vdW-DF-cx predicts that the (11-20) surface of LuBiO2 (R-3m) (5.1 Å film) has a WF of 3.01 eV.
r2SCAN predicts that IrCo4 (I4/mmm) has a net magnetic moment μ of 1.59 μB per atom.
MS-B86bl gives a Nb_{Hf} center (site 2 of 4) in Hf7C3 (R-3m) (1 out of 28) a density of states within about 0.4 eV of the Fermi energy of 0.574 states/eV per atom.
SevenNet-0 (machine-learned potential) predicts that SrIn2I4 (C2/m) has a GH of 2.91 GPa, a Hill Young's modulus EH of 7.62 GPa, a Poisson's ratio (Hill) of 0.308, an aggregate compressional wave velocity VP of 1.570 km s⁻¹, a transverse acoustic velocity vT in polycrystalline form of 0.827 km s⁻¹ and an elastic Debye temperature θD of 76.84 K.
PBEsol gives the (110) antifluorite dimagnesium carbide surface (t_film = 11.5 Å) a calculated direct gap Eg,dir of 0.519 eV.
r2SCAN predicts that a Re_{Mo} center in MoN (molybdenum mononitride) (P3m1) (1 out of 18) has a lattice parameter a of 2.858 Å, a c of 2.850 Å, a mean dopant–neighbour distance over the 6 closest atoms of 2.207 Å and a volume change per atom of 0.079 %.
r2SCAN predicts that Ga12Al9Ge2P19 (P3) (far pair) (remark: doubtful) has a binding energy Eb of the defect pair (negative for attraction) of -0.127 eV.
vdW-DF-cx gives a P_{S} center (site 3 of 3) in Ag3TeS3 (P2_1/m) (1 out of 12) a density of states within about 0.4 eV of the Fermi energy of 0.206 states/eV per atom.
r2SCAN+SOC predicts that an In_{Si} center in Nb4ZnSi (P4/mcc) (1 out of 4) has a density of states within about 0.4 eV of the Fermi energy of 0.667 states/eV per atom.
r2SCAN predicts that B substituting for C in Zr4SiC2 (Cmcm) (1 in 8) has a density of states within about 0.4 eV of the Fermi energy of 0.469 states/eV per atom.
HISS gives a Be_{Al} center in Al (aluminum) (I4/mmm) (1 out of 36) a density of states within about 0.4 eV of the Fermi energy of 0.298 states/eV per atom.
MS0 predicts that a Te_{Si} center (site 2 of 3) in open-framework silicon (Si24) (1 out of 36) has a calculated largest energy gap near the Fermi level of 0.793 eV and a calculated HOMO-LUMO gap of 0.000 eV. Experiment gives undoped Si (Si24, orthorhombic, Cmcm) a band gap of 1.3 eV (direct, approximate value).